compound  system  theory  remark  result
hydroxylated monoclinic HfO2(-111), with 2.3 terminal OH and 2.3 bridging OH per nm²  surface O atom (bonded to 3 Hf, and to Hf of the adsorbate; 1.5 Å below the adsorbate-free surface's top heavy atom) beside the adsorbed product of the step O-H* + HfCl4 → O-HfCl3* + HCl, coverage 0.76 per nm²  PBEsol ΔSCF on r2SCAN+rVV10 geometries  its lab check passed, but had no case like this; the product may have lower forms  BE(O 1s) relative to E_vac of the surface prior to adsorption (single-line experimental calibration) 535.29 eV; E_B(O 1s) − E_B(substrate O 1s) -0.05 eV
Si(111)–OH (one Si–OH bond on each surface Si)  surface O atom (bonded to H and Si; level with the surface's top heavy atom; one of 9 alike)  r2SCAN ΔSCF on r2SCAN+rVV10 geometries  an idealized termination  O 1s binding energy (referenced to the vacuum level, calibrated to one measured line) 536.43 eV